Formula	Symmetry	Case	Theory	Remark	Result
chalcopyrite CuBSe2	I-42d, tetragonal	iridium-for-copper substitution, 1 of 8 replaced	Hartree-Fock	-	calculated energy separation between the highest filled and lowest empty states 7.320 eV
AgCa2O6At	R3, rhombohedral	neutral silver vacancy, simulation box of 40 atoms	r2SCAN+rVV10	-	calculated energy separation between the highest filled and lowest empty states 0.000 eV
Si3CGe2	C2221, orthorhombic	neutral silicon vacancy (next to 1 C), simulation box of 24 atoms	r2SCAN	-	calculated energy separation between the highest filled and lowest empty states 0.000 eV
Ga5InBAs7	R3m, rhombohedral	-	HSE06	-	calculated energy separation between the highest filled and lowest empty states 0.170 eV
cubic Y2O3	Ia-3, cubic	arsenic-for-oxygen substitution, 1 of 24 replaced	r2SCAN+D3(BJ)-ATM	-	calculated energy separation between the highest filled and lowest empty states 1.101 eV
PdCaBN	P4/nmm, tetragonal	strontium-for-calcium substitution, 1 of 16 replaced	SOGGA	-	calculated energy separation between the highest filled and lowest empty states 0.000 eV
CaCuAs	P31m	Ni substituting for Cu, 1 in 9	r2SCANh	doubtful: the moment doesn't fit the electron count, so bands are partly filled on this k-mesh	calculated energy separation between the highest filled and lowest empty states 0.000 eV; net spin magnetisation per cell 1.25 μ_B; largest local spin magnetic moment μ_spin 0.924 μ_B
Fe4Bi2SO8	Pm, monoclinic	dopants on nearby sites	r2SCAN+rVV10	not the ground state; doubtful: the moment doesn't fit the electron count, so bands are partly filled on this k-mesh	calculated energy separation between the highest filled and lowest empty states 0.000 eV
ZrSe3	P21/m	Bi substituting for Se (site 3 of 3), 8.33% Bi	vdW-DF2	-	calculated energy separation between the highest filled and lowest empty states 0.000 eV
RuLaBa2O6	R-3, rhombohedral	zinc-for-ruthenium substitution, 1 of 4 replaced	PBEsol	not the ground state	calculated energy separation between the highest filled and lowest empty states 0.000 eV
hexagonal WSi2	P6222, hexagonal	vanadium-for-silicon substitution, 1 of 18 replaced	revM06	-	calculated energy separation between the highest filled and lowest empty states 0.000 eV
Pb10Al2Mg3S15	Cm, monoclinic	far configuration	PBEsol	doubtful	calculated energy separation between the highest filled and lowest empty states 0.206 eV
CuMg2TeO6	P1, triclinic	neutral oxygen vacancy (site 5 of 6), simulation box of 30 atoms	HSE06	-	calculated energy separation between the highest filled and lowest empty states 1.799 eV; net spin magnetisation per cell 3 μ_B; largest local spin magnetic moment μ_spin 0.784 μ_B
VMo2CrO6	R3	-	PBEsol	-	calculated energy separation between the highest filled and lowest empty states 0.000 eV
CuAg2PTe4	I-4, tetragonal	gold-for-silver substitution (site 2 of 2), 1 of 8 replaced	optB88-vdW	-	calculated energy separation between the highest filled and lowest empty states 0.000 eV
W2Mo2S5Te3	P3m1	Ta substituting for W (next to 6 S), 1 in 6	PBEsol	-	calculated energy separation between the highest filled and lowest empty states 0.000 eV
ordered Si0.5Ge0.375Sn0.125	Amm2, orthorhombic	-	GAM	-	calculated energy separation between the highest filled and lowest empty states 0.136 eV
Si5GeSn4	Imm2	neutral Sn vacancy (site 3 of 4), 30-atom cell	HSE06	-	calculated energy separation between the highest filled and lowest empty states 0.000 eV
Al4Ga3N7	C2/m, monoclinic	neutral gallium vacancy (site 2 of 2), simulation box of 42 atoms	DD-RSH-CAM	-	calculated energy separation between the highest filled and lowest empty states 0.000 eV; net spin magnetisation per cell 3 μ_B; largest local spin magnetic moment μ_spin 0.413 μ_B
MgB7	Imma, orthorhombic	barium-for-magnesium substitution (12-fold site), 1 of 4 replaced	r2SCAN	-	calculated energy separation between the highest filled and lowest empty states 0.000 eV
Ga6InAs6Sb	Cm, monoclinic	neutral indium antisite on the gallium site (site 1 of 6), simulation box of 42 atoms	PBEsol	-	calculated energy separation between the highest filled and lowest empty states 0.000 eV
C40 CrSi2	P6222, hexagonal	rhenium-for-silicon substitution, 1 of 18 replaced	PBEsol	-	calculated energy separation between the highest filled and lowest empty states 0.000 eV
ordered Sn0.2Si0.8	I-4m2, tetragonal	arsenic-for-silicon substitution (site 5 of 5), 1 of 40 replaced	PBEsol	-	calculated energy separation between the highest filled and lowest empty states 0.000 eV
Ga2In4B2As7N	Cm, monoclinic	dopant pair: middle	HSE06	-	calculated energy separation between the highest filled and lowest empty states 0.150 eV